| crystal | case | functional | remark | IR intensity per cell with the field normal to the surface [km/mol] |
|---|---|---|---|---|
| α-cristobalite SiO2(101) with 4.9 single silanols per nm² | band of the Si-O stretch of O bonded to Hf and Si (mixed with the Hf-O stretch of O bonded to Hf and Si; one mode per cell) at the reacting site before the step O-HfBr3* + H2O → O-HfBr2(OH)* + HBr (earlier: HfBr4 binds at O-H and loses Br as HBr), 1.6 nm² cell | r²SCAN+rVV10 | not checked against measurements | 390 |